Simulation summary

crystal; symmetry; case; method; remark; result
baddeleyite (ZrO₂); -; complex of a Ti atom occupying a Zr lattice site and a Ga atom occupying a Zr lattice site, charge 0, spin 1/2, about C1 symmetry, nucleus: O with 1 Ga at 1.92 Å, 1 Ti at 2.02 Å and 1 Zr at 2.13 Å, 2.49 Å from the atom with the most spin; HSE06; a lower, rearranged state exists; "a_iso(¹⁷O) -14.8 MHz; anisotropic ¹⁷O hyperfine coupling constant b (A∥ = a + 2b) -10.0 MHz; eQV_zz/h at the ¹⁷O nucleus 4.07 MHz; electric field gradient asymmetry parameter 0.48; atomic spin population (Voronoi partitioning) 0.058 electrons; atomic s spin population ρ_s (PAW sphere) 0.002 electrons"
α-Al₂O₃; -; complex of a Zn atom occupying an Al lattice site and a Mg atom occupying an Al lattice site, charge 0, spin 1, about C1 symmetry, nucleus: O with 2 Al at 1.84 to 1.93 Å, 1 Mg at 1.99 Å and 1 Zn at 2.24 Å, with the most spin; HSE06; -; "a_iso(¹⁷O) -18.8 MHz; anisotropic ¹⁷O hyperfine coupling constant b (A∥ = a + 2b) -52.9 MHz; eQV_zz/h at the ¹⁷O nucleus -12.4 MHz; electric field gradient asymmetry parameter 0.07; atomic spin population (Voronoi partitioning) 0.663 electrons; atomic s spin population ρ_s (PAW sphere) 0.010 electrons"
monoclinic HfO2; P21/c; Nb on Hf's site next to interstitial H, charge -1, spin 1/2, about C1 symmetry, nucleus: O with 2 Hf at 2.01 to 2.09 Å, 1 Nb at 2.10 Å and 1 H at 2.13 Å, 2.1 Å from the atom with the most spin; HSE06; -; "a_iso(¹⁷O) 2.78 MHz; anisotropic ¹⁷O hyperfine coupling constant b (A∥ = a + 2b) -4.15 MHz; eQV_zz/h at the ¹⁷O nucleus -2.00 MHz; electric field gradient asymmetry parameter 0.74; atomic spin population (Voronoi partitioning) 0.035 electrons; p-orbital spin population in the atom's PAW sphere 0.008 electrons"
HfZrO4; Pc; F on O's site next to F on O's site, polar orthorhombic phase, Hf and Zr in alternate (001) planes, charge -1, spin 1/2, on the O site with 1 Hf and 2 Zr at a mean 2.11 Å and the O site with 1 Hf and 2 Zr at a mean 2.11 Å, about C1 symmetry, nucleus: O with 2 Hf at 2.04 to 2.07 Å and 2 Zr at 2.18 to 2.83 Å, 2.18 Å from the atom with the most spin; PBEsol on HSE06 geometries; this charge is never the stable one; "a_iso(¹⁷O) -5.37 MHz; anisotropic ¹⁷O hyperfine coupling constant b (A∥ = a + 2b) -5.59 MHz; eQV_zz/h at the ¹⁷O nucleus 1.54 MHz; atomic spin population (Voronoi partitioning) 0.070 electrons"
β-Ga₂O₃; C2/m; Sb atom occupying a Ga lattice site, charge +1, spin 1/2, on the Ga site with 6 O at a mean 2.00 Å, about Cs symmetry, nucleus: O with 2 Ga at 1.85 Å and 1 Sb at 2.07 Å, 2.07 Å from the atom with the most spin; PBEsol on HSE06 geometries; this charge is never the stable one; "a_iso(¹⁷O) -130 MHz; anisotropic ¹⁷O hyperfine coupling constant b (A∥ = a + 2b) -11.1 MHz; eQV_zz/h at the ¹⁷O nucleus 6.84 MHz; atomic spin population (Voronoi partitioning) 0.083 electrons"